Zn2SnO4 (P4122) with Sb/(Sb+Sn) = 6.25% (7.7×10²⁰ cm⁻³) (periodic neutral impurities, r2SCAN lattice of the undoped host, spin-orbit coupling neglected) was studied in LAK on r2SCAN geometries (remark: the same calculation in HSE06 missed its lab check), where its absorption-edge blueshift of the pristine host in the rigid-band approximation (RBA) at equivalent electron doping equals 0.942 eV, its optical mass m_opt of the unperturbed host bands filled to the same electron concentration equals 0.400 m0 and its unscreened plasma energy of the undoped host in the rigid-band approximation at the same electron concentration equals 1.63 eV. Within TASK on r2SCAN+rVV10 geometries, vanadium-doped 2H-MoTe2 (P63/mmc) at a doping level of 5.4×10²⁰ atoms/cm³ (4.17% Mo-site substitution) (ordered uncharged dopants in a bulk layered crystal, r2SCAN+rVV10-optimized lattice of the undoped material, spin-orbit effects ignored) (remark: the same calculation in HSE06 missed its lab check; the sampled k-points may miss some valleys) is found to have an optical band gap widening of 0.024 eV. CdTe (F-43m) with Cu on 6.25% of the Cd sites (9.0×10²⁰ cm⁻³) (periodic array of neutral dopants, at the undoped r2SCAN+rVV10 lattice, no spin-orbit coupling) was studied in LAK on r2SCAN geometries (remark: the same calculation in HSE06 missed its lab check), where its optical band gap widening equals 0.162 eV. Within HSE06 on r2SCAN geometries, MgZnO2 (Pmc21) with Nb on 12.5% of the Mg sites (2.6×10²¹ cm⁻³) (ordered alloy, periodic array of neutral dopants, at the undoped r2SCAN lattice, no spin-orbit coupling) (remark: this method missed its lab check) is found to have an absorption-edge blueshift of the pristine host in the rigid-band approximation (RBA) at equivalent electron doping of 1.617 eV, an optical mass m_opt of the unperturbed host bands filled to the same electron concentration of 0.575 m0 and an unscreened plasma energy of the undoped host in the rigid-band approximation at the same electron concentration of 2.52 eV. heavily doped InSb (F-43m) with 3.12% substitution of Sb by Se ([Se] = 4.5×10²⁰ cm⁻³) (periodically arranged neutral impurities, cell dimensions from r2SCAN+rVV10 for the undoped crystal, no spin-orbit interaction) was studied in HSE06 on r2SCAN geometries (remark: this method missed its lab check; the sampled k-points may miss some valleys), where its optical bandgap increase of the undoped host with as many excess electrons in a homogeneous neutralizing background equals 1.028 eV, its m*_opt (undoped host + jellium, same electron concentration) equals 0.176 m0 and its unscreened plasma frequency of the undoped host with the same number of electrons in a jellium background equals 1.88 eV. Within LAK on r2SCAN geometries, heavily doped GaAs (F-43m) with 3.12% substitution of Ga by Ca ([Ca] = 6.9×10²⁰ cm⁻³) (periodic neutral impurities, r2SCAN lattice of the undoped host, spin-orbit coupling neglected) (remark: the same calculation in HSE06 missed its lab check) is found to have a Moss–Burstein shift from rigid-band doping of the pure host to the same hole concentration of 0.415 eV, an optical effective mass of the undoped host at the same hole concentration in the rigid-band approximation of 0.426 m0 and an unscreened free-carrier plasma energy from rigid emptying of the undoped host's valence bands to the same hole concentration of 1.49 eV. heavily doped CdTe (F-43m) with 6.25% substitution of Te by Sb ([Sb] = 9.0×10²⁰ cm⁻³) (periodically arranged neutral impurities, cell dimensions from r2SCAN+rVV10 for the undoped crystal, no spin-orbit interaction) was studied in LAK on r2SCAN geometries (remark: the same calculation in HSE06 missed its lab check), where its Moss–Burstein shift from rigid-band doping of the pure host to the same hole concentration equals 0.373 eV, its optical effective mass of the undoped host at the same hole concentration in the rigid-band approximation equals 0.643 m0 and its unscreened free-carrier plasma energy from rigid emptying of the undoped host's valence bands to the same hole concentration equals 1.39 eV. Zn2SnO4 (P4122) with Si/(Si+Zn) = 3.12% (7.7×10²⁰ cm⁻³) (ordered array of neutral impurities, 4 nearest-neighbor O, pure host's r2SCAN lattice, local symmetry 2, spin-orbit coupling neglected) was studied in LAK on r2SCAN geometries (remark: the same calculation in HSE06 missed its lab check; another form is close in energy, and other methods may prefer it), where its absorption-edge blueshift of the pristine host in the rigid-band approximation (RBA) at equivalent electron doping equals 1.357 eV, its optical mass m_opt of the unperturbed host bands filled to the same electron concentration equals 0.466 m0 and its unscreened plasma energy of the undoped host in the rigid-band approximation at the same electron concentration equals 2.14 eV.